Simulation summary

Calculations on an O atom (neighbours Zn at 1.94 Å (which has 4 O), In at 2.16 Å (6 O), In at 2.17 Å (6 O), In at 2.23 Å (6 O)) in a-InGaZnO (In:Ga:Zn = 5:1:3) (defect-free, quenched sample 4) with HSE06 ΔSCF on r2SCAN geometries (remark: not checked against measurements; a learned potential made the glass) yield an O 1s core-level shift (CLS) from the mean O binding energy in the pristine film of 0.05 eV.
Calculations on an O atom (of a hydroxyl; neighbours Zn at 2.00 Å (which has 4 O), In at 2.16 Å (5 O), In at 2.60 Å (6 O); H at 0.977 Å; 0.98 Å from the defect) at interstitial H (charge +1; as a hydroxyl; nearest metals Zn at 2.3 Å, In at 2.5 Å, Zn at 2.8 Å, In at 2.9 Å and Zn at 3.1 Å) in a-InGaZnO4 (cooling rate 270 K/ps) with r2SCAN ΔSCF (remark: a learned potential made the glass; without the cell's charged background, about 0.2 eV higher per unit of positive charge) yield an O 1s core-level shift (CLS) from the mean O binding energy in the pristine film of 1.55 eV.
Calculations on an added O atom (bonded to 1 H at 0.97 Å and 1 Si at 1.64 Å with an angle of 119°; 0.1 Å into the amorphous SiO2 from the interface) at a Si dangling bond (backed by three Si, a centre of the Pb family) with added OH (charge 0; 0.3 Å into the Si from the interface) in a stack of SiO2-covered Si(001) (model #3) with PBEsol ΔSCF on HSE06 geometries (remark: atoms' shifts narrowly missed their lab check; one small model of the interface; includes a wider rearrangement of the stack; atoms move off their sites) yield a ΔBE(O 1s) vs. the interior mean of defect-free amorphous SiO2 of -1.42 eV, an initial-state contribution to the O 1s core-level shift relative to the mean line position inside defect-free amorphous SiO2 of -0.44 eV and a final-state contribution to the O 1s core-level shift relative to the mean line inside defect-free amorphous SiO2 of -0.98 eV.
With HSE06 ΔSCF, we obtain for an O atom (bonded to 2 Hf at 2.09 to 2.10 Å and 1 Zr at 2.21 Å; 0.3 Å from the defect's centre; 5.5 Å into the orthorhombic Hf0.5Zr0.5O2 from the interface) at an O vacancy (charge +2; 5.7 Å into the orthorhombic Hf0.5Zr0.5O2 from the interface) in a stack of (100)-oriented orthorhombic Hf0.5Zr0.5O2 on amorphous SiO2 (remark: atoms' shifts narrowly missed their lab check; one small model of the interface; the alloy is an ordered stand-in; atoms move off their sites; the defect has rebonded away from its first site) a core-level O 1s binding-energy shift (relative to the mean line inside the orthorhombic Hf0.5Zr0.5O2 without the defect) of 0.50 eV.